Computed values

According to PBEsol ΔSCF on r2SCAN+rVV10 geometries, a surface O atom (bonded to H and Si, and to In of the adsorbate; level with the adsorbate-free surface's top heavy atom) beside the adsorbed product of the step O-InMe2* + H2O → O-InMe(OH)* + CH4 (earlier: InMe3 binds at O-H and loses Me as CH4) on α-cristobalite SiO$_{2}$(101) slab with single (Q3) silanols at a coverage of 4.9 nm⁻² (adsorbed at a surface density of 0.61 × 10¹⁴ per cm²) (remark: its lab check passed, but had no case like this; the product may have lower forms) has an O 1s BE (vs. E$_{vac}$ of the adsorbate-free surface, one-point calibration to experiment) of 539.37 eV and an O 1s relative binding energy (substrate line set to zero) of 1.43 eV.